DFT results

Ru (ruthenium metal) [P63/mmc], cleavage through a sheet of Al on Ru sites in the (0001) plane, 5.26 Al atoms/nm² (1 per 3 primitive surface cells), charge-neutral supercell, cleaved between atomic layers 2.13 Å apart; PBEsol on rescaled r2SCAN geometries (remark: not checked against measurements); change in unrelaxed cleavage energy per Al atom with respect to the pristine crystal -1.17 eV; peak cohesive stress in unrelaxed cleavage, approximated by the stress at r2SCAN's peak-stress opening 37.2 GPa; relative change in maximum cleavage stress with respect to the pristine crystal, estimated at the separation where the r²SCAN traction peaks -11.7 %
the aqueous cleavage of the Si-H bond of Si(SiH3)2(OH)-H (a cluster model of silicon) by OH⁻ with N(CH3)4⁺, 3 further explicit waters, etchant at 1 mol/L, its parts already together, associative path; LC-ωPBE-D3(BJ)/SMD//B3LYP-D4 (remark: this method missed its lab check; the change with temperature is unreliable; rough, as its top isn't a saddle); log10 k (Eyring, per bond, k in s⁻¹, 80 °C, 1 M preassociated etchant) 3.6
HfZrO4 [Pc], Sr on Hf's site next to W on Hf's site, polar orthorhombic phase, Hf and Zr in alternate (001) planes, charge +1, spin 1/2, about C1 symmetry, nucleus: Zr with 7 O at 2.03 to 2.29 Å, 4.02 Å from the atom with the most spin; DD-PBE0 on HSE06 geometries (remark: this charge is never the stable one; the isotropic part lacks core polarization); anisotropic component (A∥ − A_iso)/2 of the ⁹¹Zr hyperfine tensor -5.19 MHz
zinc-blende gallium(III) phosphide [F-43m], (v_{Ga} + H_{i}) complex, charge 0, spin 1, about C3v symmetry, nucleus: P with 3 Ga at 2.34 to 2.36 Å, with the most spin, mean of 3 alike; HSE06 hybrid DFT (remark: the isotropic part lacks core polarization); smallest-magnitude principal value of the ³¹P hyperfine tensor 132 MHz; middle principal phosphorus-31 HFC value by magnitude 135 MHz; ³¹P A-tensor principal component of greatest magnitude 362 MHz